We ran PBEsol on Ca3AsF3 [No. 11] (remark: doubtful) and found that its average high-frequency dielectric constant is 4.370 and its n∞ (orientational average) is 2.091.

When 1T-manganese dioxide [No. 164] is calculated with HSE06 (remark: doubtful: it includes the strain energy of another functional's geometry), the E_form is -1.57 eV/atom. In experiments on MnO2 (phase not stated), the formation enthalpy is -519.7 kJ/mol (298 K).

When SrCuAsF [P4/nmm] is calculated with PET-MAD-S 1.6 (machine-learned potential), the volume per atom is 18.2 Å³ per atom.

When ordered ZnSe0.5Te0.5 [No. 26] is calculated with LDA, the effective mass of electrons is 0.08 m₀.

We ran rMS-RPBEl on KSr2InBr6 [No. 146] and found that its E_form is -1.78 eV/atom.

We ran PET-OMat-S (machine-learned potential) on LiZrIrGe [No. 216] and found that its min. optical phonon freq. at Γ (imag. as negative) is 150.7 cm-1, its orientation-averaged phonon thermal conductivity at 300 K is 7.489 W/mK and its κl,avg (300 K, no isotope scattering) is 7.691 W/mK.

We ran r2SCAN on Au2B [No. 194] (lattice fixed to that of Pt2B) and found that its basal-plane ρe-ph at 300 K is 10.52 μΩ·cm, its c-axis ρe-ph at 300 K is 8.882 μΩ·cm, its electron-phonon coupling strength λ is 0.454 and its electron MFP at 300 K is 9.694 nm.

When MgZn2S2Te [No. 156] is calculated with mBJ, the hole eff. mass (directional harmonic avg.) is 0.394 m₀.